The vacancy–arsenic complex (Va_Ge–As_Ge) in tetragonal germanium dioxide (lowest-energy structure taken separately for each charge) was studied in hybrid DFT (HSE06) (remark: the supercell may bias an open shell's anisotropy; not checked against measurements), where its lowest of the three principal elastic dipole components, charge -2, Fermi level pinned to the VBM (positive = lattice dilation) equals 0.8 eV, its P2 (principal elastic dipole components ordered P1 ≤ P2 ≤ P3, positive = expansive), q = -2, EF = E_VBM equals 8.5 eV and its largest principal value of the elastic dipole tensor in charge state -2 with the Fermi level at the VBM (positive for lattice expansion) equals 9.4 eV.
The reaction [C7H17NO2Si]H* + HfCl4 → [C7H17NO2Si]HfCl3* + HCl at a full inhibitor layer of (3-aminopropyl)triethoxysilane (bound by APTES + H* → SiC7H18NO2* + C2H6O; 1.4 per nm²) on a-SiO2 (4.1 OH/nm²) (cell footprint 1.45 nm², gas pressure set to 10 Pa) was studied in transition-state theory on optB88-vdW//r2SCAN+rVV10 (remark: not checked against measurements; from a constrained structure, not a true saddle; one patch of a glass that a learned potential made; the products lie above the transition state; the slab has a lower form; with estimated vibrations), where its log10[k(250 °C)/s⁻¹] for the adsorbed precursor state reacting equals 3.0.
the asymmetric 40.5° grain boundary (5 -14 3)/(-5 -13 6) (Σ23) in fcc Cu was studied in RPBE (remark: not checked against measurements), where its grain boundary formation energy equals 0.85 J m-2.
Within HISS, O-deficient site (V_O) with added N close to the a-HfO2/a-In3GaZn2O8 interface (0.5 Å from interface 1 on the amorphous In3GaZn2O8 side) (remark: one site in one model; the glass itself may hold the carrier; includes a wider rearrangement of the stack; the same calculation in HSE06 missed its lab check) is found to have a thermodynamic transition level ε(0/-1) relative to the valence band maximum of amorphous In3GaZn2O8 of 2.61 eV.
perovskite SrTiO3 with 1 La for Sr and 1 Al for Ti in 4 formula units (lowest arrangement found, (001) film at -3% biaxial strain, space group P2) was studied in DFT (PBEsol) (remark: not checked against measurements; for one orientation of the dopants), where its lowest zone-center optical phonon frequency of the 20-atom cell without LO-TO splitting equals 91 cm^-1 and its max. optical phonon freq. at Γ (20-atom cell, no NAC) equals 837 cm^-1.
Within rev-vdW-DF2, BN adsorbed on the Ir(111) surface is found to have a q_Bader(ads) of -0.40 e, a work function change upon adsorption at one adsorbate per 1.03 nm² of -0.06 eV and a highest harmonic vibrational frequency of the adsorbate of 1087 cm^-1.
Within CCSD(T)//ωB97X-D3(BJ), ion-pair production in the gas phase (e + TiF4 → TiF3⁺ + F⁻ + e) (remark: not checked against measurements) is found to have a 0 K thermochemical limit for the reaction of 11.82 eV.
N-doped monoclinic Hf0.5Zr0.5O2 (P21/c) with N on 9.38% of anion sites and charge-compensating vacancies on 4.69% of O sites (cell and ions relaxed to zero stress, single Hf16Zr16O55N6 SQS cell) was studied in DFT (r2SCAN), where its mean static dielectric constant at fixed strain equals 19.2, its ε_min^S (static, smallest principal value) equals 16.5, its intermediate principal static dielectric constant at constant strain equals 20.0 and its highest principal static relative permittivity at constant strain equals 21.1.